Simulation summary

Sr2Ag4SnBi3 (P-4m2) was studied in r2SCAN+rVV10, where its imaginary part of the interband dielectric function at 3 eV equals 15 and its imaginary part of the interband dielectric function at 5 eV equals 5.7.

Within r2SCAN, NbHf2C3 (#62) is found to have a density of states at the Fermi energy including spin-orbit interaction of 0.24 per eV per atom and an E_coh with spin-orbit coupling of 7.82 eV per atom.

Within r2SCAN, Zn3RuMg (#10) is found to have a NN Zn–Zn separation of 2.50 angstrom, a shortest Ru–Zn distance of 2.66 angstrom, a shortest Mg–Zn distance of 2.67 angstrom and a shortest Mg–Ru distance of 2.68 angstrom.

Within r2SCAN, eta6-Sn4Cu5 is found to have a density of states at the Fermi energy of 0.32 per eV per atom.